First-principles data

With r2SCAN, we obtain for Sc2S (P63mc) an average DOS within approximately ±0.2 eV of the Fermi level of 0.901 states/eV per atom, a Drude plasma energy ħω_p averaged over directions of 2.092 eV, a free-carrier plasma energy in the ab plane of 2.013 eV, a bare c-axis plasma frequency ωp,c of 2.241 eV, a ρ0λ averaged over transport directions of 23.05 10⁻¹⁶ Ω m² and a product of resistivity and electron mean free path in the ab plane of 22.77 10⁻¹⁶ Ω m².
With LDA, we obtain for V₂Pd₅Pt (I4/mmm, no. 139) (remark: not the ground state) an average DOS within approximately ±0.2 eV of the Fermi level of 1.178 states/eV per atom, a spin polarization near the Fermi level of 87.77 % and a maximum local spin moment of 1.198 μ_B.
Calculations on AgCu (Pm3̄m, no. 221) with LDA yield an average DOS within approximately ±0.2 eV of the Fermi level of 0.276 states/eV per atom, a mean Fermi velocity ⟨vF⟩ of 12.86 10⁵ m/s, a c11 of 155.6 GPa, a c12 of 157.3 GPa and a c44 of 88.58 GPa.
Calculations on YAlGa (P6̄m2, no. 187) with HSE06 yield an average DOS within approximately ±0.2 eV of the Fermi level of 0.388 states/eV per atom and a mean Fermi velocity ⟨vF⟩ of 7.067 10⁵ m/s.
Calculations on La₂Ni (I4/mcm, no. 140) with PBEsol yield an average DOS within approximately ±0.2 eV of the Fermi level of 1.116 states/eV per atom, a Drude plasma energy ħω_p averaged over directions of 3.430 eV, a free-carrier plasma energy in the ab plane of 3.283 eV, a bare c-axis plasma frequency ωp,c of 3.705 eV, a ρ0λ averaged over transport directions of 14.90 10⁻¹⁶ Ω m² and a product of resistivity and electron mean free path in the ab plane of 15.91 10⁻¹⁶ Ω m².
With r2SCAN, we obtain for uranium nitride bromide (P4/nmm, no. 129) (remark: doubtful) an average DOS within approximately ±0.2 eV of the Fermi level of 0.565 states/eV per atom and a spin polarization near the Fermi level of 100 %.
With vdW-DF3-opt1, we obtain for MoNi (Pmma) an average DOS within approximately ±0.2 eV of the Fermi level of 0.871 states/eV per atom and a mean Fermi velocity ⟨vF⟩ of 3.487 10⁵ m/s.
With PBEsol, we obtain for Nb2Co (I4/mcm) an average DOS within approximately ±0.2 eV of the Fermi level of 0.893 states/eV per atom.
With HSE06, we obtain for SrLaAgAl (F4̄3m, no. 216) (in the SrLaAgSn lattice) an average DOS within approximately ±0.2 eV of the Fermi level of 0.677 states/eV per atom and a mean Fermi velocity ⟨vF⟩ of 4.192 10⁵ m/s.
Calculations on WPt₃ (I4/mmm, no. 139) (at 5 gigapascals) with SG4 yield an average DOS within approximately ±0.2 eV of the Fermi level of 0.680 states/eV per atom and a mean Fermi velocity ⟨vF⟩ of 4.262 10⁵ m/s.
With HISS, we obtain for ZrSi₄C₂Ge₃ (Imm2, no. 44) an average DOS within approximately ±0.2 eV of the Fermi level of 0.151 states/eV per atom.
With PBEsol, we obtain for Sn₄S₅ (I4/m, no. 87) (+2.4% isotropic strain within the (110) plane) an average DOS within approximately ±0.2 eV of the Fermi level of 0.438 states/eV per atom, a total energy per atom referenced to zero strain of 7.510 meV per atom and an average in-plane stress (tensile positive) of 2.022 GPa.
With r2SCAN, we obtain for Ti₂AlN (P6₃/mmc, no. 194) an average DOS within approximately ±0.2 eV of the Fermi level of 0.447 states/eV per atom.
Calculations on TiRu₅ (Cmmm, no. 65) with HSE03 yield an average DOS within approximately ±0.2 eV of the Fermi level of 0.736 states/eV per atom.
Calculations on TaRh2Ni (P4/mmm) with r2SCAN+SOC yield an average DOS within approximately ±0.2 eV of the Fermi level of 0.832 states/eV per atom.
Calculations on La₂PtPdP₂ (P6̄m2, no. 187) with rMS-RPBEl yield an average DOS within approximately ±0.2 eV of the Fermi level of 0.350 states/eV per atom.
Calculations on Sc3Pb (P63/mmc) with r2SCAN yield an average DOS within approximately ±0.2 eV of the Fermi level of 1.784 states/eV per atom.
With r2SCAN, we obtain for WCo₃Al₂ (P4/mmm, no. 123) (+0.75% isotropic strain within the (001) plane) an average DOS within approximately ±0.2 eV of the Fermi level of 0.416 states/eV per atom, a total energy per atom referenced to zero strain of 1.739 meV per atom and an average in-plane stress (tensile positive) of 3.135 GPa.
With PBEsol, we obtain for V2MoCr (Fm-3m) an average DOS within approximately ±0.2 eV of the Fermi level of 0.802 states/eV per atom and a mean Fermi velocity ⟨vF⟩ of 5.339 10⁵ m/s.
With LDA, we obtain for LuHfN (P6̄m2, no. 187) an average DOS within approximately ±0.2 eV of the Fermi level of 0.365 states/eV per atom.
Calculations on Ti₂Zr₃WC₃ (P3m1, no. 156) (in the Ti₂Ta₃WC₃ lattice) with HSE06 yield an average DOS within approximately ±0.2 eV of the Fermi level of 0.510 states/eV per atom.
Calculations on LaRh2SiAs (I4mm) with HSE06 yield an average DOS within approximately ±0.2 eV of the Fermi level of 0.410 states/eV per atom.
With WC, we obtain for Zr4NiPd (P4/mmm) an average DOS within approximately ±0.2 eV of the Fermi level of 0.840 states/eV per atom.
With PBEsol, we obtain for Mo2H (C2/m) an average DOS within approximately ±0.2 eV of the Fermi level of 0.721 states/eV per atom, a mean Fermi velocity ⟨vF⟩ of 4.967 10⁵ m/s, a Drude plasma energy ħω_p averaged over directions of 7.148 eV and a ρ0λ averaged over transport directions of 5.639 10⁻¹⁶ Ω m².
With BLYP, we obtain for Hf₂ZrWN₄ (Pmm2, no. 25) an average DOS within approximately ±0.2 eV of the Fermi level of 0.372 states/eV per atom.
With r2SCAN, we obtain for La₃In₂Ga (P3̄m1, no. 164) ([112̄0] axis strained uniaxially by -0.75%) an average DOS within approximately ±0.2 eV of the Fermi level of 0.493 states/eV per atom, a total energy per atom referenced to zero strain of 0.322 meV per atom and a uniaxial stress (tension positive) of -0.445 GPa.
With r2SCAN, we obtain for TiRh3In2 (P4/mmm) an average DOS within approximately ±0.2 eV of the Fermi level of 0.439 states/eV per atom, a Drude plasma energy ħω_p averaged over directions of 3.790 eV, a free-carrier plasma energy in the ab plane of 2.929 eV, a bare c-axis plasma frequency ωp,c of 5.093 eV, a ρ0λ averaged over transport directions of 17.20 10⁻¹⁶ Ω m² and a product of resistivity and electron mean free path in the ab plane of 26.06 10⁻¹⁶ Ω m².
Calculations on Ba₂RuRhSi₂ (P4̄m2, no. 115) with HSE06 (remark: doubtful: it relaxed to a cell whose proportions differ from the given one's by over 8%) yield an average DOS within approximately ±0.2 eV of the Fermi level of 0.642 states/eV per atom, a GH of 20.57 GPa, a Young's modulus (Voigt–Reuss–Hill average) of 50.46 GPa, a c11 of 136.3 GPa, a c12 of 32.90 GPa and a c13 of 8.57 GPa.
Calculations on Pt₂Al (I4/mmm, no. 139) with PBEsol yield an average DOS within approximately ±0.2 eV of the Fermi level of 0.360 states/eV per atom, a mean Fermi velocity ⟨vF⟩ of 8.546 10⁵ m/s, a Drude plasma energy ħω_p averaged over directions of 7.465 eV, a free-carrier plasma energy in the ab plane of 7.400 eV, a bare c-axis plasma frequency ωp,c of 7.594 eV and a ρ0λ averaged over transport directions of 8.755 10⁻¹⁶ Ω m².
Calculations on Nb₃B₄ (Immm, no. 71) with PBEsol yield an average DOS within approximately ±0.2 eV of the Fermi level of 0.295 states/eV per atom.
With r2SCAN, we obtain for Pd₂Cd₅Ag (Cmmm, no. 65) an average DOS within approximately ±0.2 eV of the Fermi level of 0.304 states/eV per atom.
Calculations on MgLu₃Y₂ (P4/mmm, no. 123) (in the MgLa₃Y₂ lattice) with PBEsol+SOC yield an average DOS within approximately ±0.2 eV of the Fermi level of 1.554 states/eV per atom.